Computed values

SrHf(BO$_3$)$_2$(0001) slab [#148], top layer a half layer of Sr, then BO$_3$ by r²SCAN → surface formation energy 0.9 J m⁻²
Zr$_8$CN$_2$(110) slab [#12], top layer a half layer of C, then Zr by r²SCAN → outward displacement of the outermost C atoms relative to the slab centre -2.11 Å
vanadium(III) sulfide(10-1) slab [#11], top layer S, then S and V, from the bulk band edges by HSE06 → E$_{vac}$ − E$_{VBM}$ 5.9 eV
Zn3SeS2 [Cc], interstitial Se, in the growth that favours it most by r²SCAN with HSE06 band edges → E$_f$(q = +2, E$_F$ = E$_{VBM}$) 1.93 eV, E$_f$(q = +1, E$_F$ = E$_{VBM}$) 2.21 eV, E$_f$(q = 0, E$_F$ = E$_{VBM}$) 2.90 eV, E$_f$(q = -1, E$_F$ = E$_{VBM}$) 6.11 eV, E$_f$(q = -2, E$_F$ = E$_{VBM}$) 8.83 eV
monoclinic copper germanium sulfide, germanium antisite on the sulfur site, site 4a: 0.38 0.08 0.13 by r²SCAN with HSE06 band edges (remark: further charges may be stable) → number of unpaired spins in charge state -1 1
SrBe$_3$O$_4$ [#190], lithium atom occupying a beryllium lattice site, 4f site at (1/3, 2/3, 0.57) by HSE06 (remark: further charges may be stable) → donor level (1+/0) above E$_v$ 0.75 eV, donor ionization energy (1+/0) 4.97 eV, acceptor ionization energy (0/1-) 0.90 eV, acceptor level (0/1-) below E$_c$ 4.83 eV
ZnSbAsO6 [P-31c], (10-13) surface, ending in half a plane of O over SbO2, Zn, SbO2, 2 O and O, from the bulk band edges by HSE06 → E$_{vac}$ − E$_{VBM}$ 9.0 eV
barium triselenide [#113], nitrogen atom occupying a selenium lattice site, Wyckoff 2c, x = 0, y = 0.5, z = 0.17, in the chemical potential limit that most favors the defect by r²SCAN+rVV10 with HSE06 band edges → E$_f$(q = +1, E$_F$ = E$_{VBM}$) 3.35 eV, E$_f$(q = 0, E$_F$ = E$_{VBM}$) 3.65 eV, E$_f$(q = -1, E$_F$ = E$_{VBM}$) 4.78 eV
monoclinic zirconia [#14], pair made of a scandium atom occupying a zirconium lattice site and an yttrium atom occupying a zirconium lattice site by HSE06 (remark: the host may rearrange around Sc_Zr–Y_Zr(0); the host may rearrange around Sc_Zr(+1); the host may rearrange around Y_Zr(+1)) → binding energy E$_b$ (Fermi level at the host's own trapped hole's level, isolated defects minus complex) 1.06 eV
CuGaOS [P21/c], Cu vacancy, in the growth that favours it most by r²SCAN with HSE06 band edges → E$_f$(q = 0, E$_F$ = E$_{VBM}$) 0.71 eV, E$_f$(q = -1, E$_F$ = E$_{VBM}$) 0.84 eV
Li$_2$SrGeS$_4$ [#121], magnesium atom occupying a lithium lattice site, defect formation energy minimized over growth conditions by r²SCAN with HSE06 band edges (remark: further charges may be stable) → E$_f$(q = +1, E$_F$ = E$_{VBM}$) -1.24 eV, E$_f$(q = -1, E$_F$ = E$_{VBM}$) 5.00 eV
TbPt2Sn [P63/mmc], (10-13) surface, ending in half a plane of Sn over TbPt2 by r²SCAN → surface formation energy 1.3 J m⁻²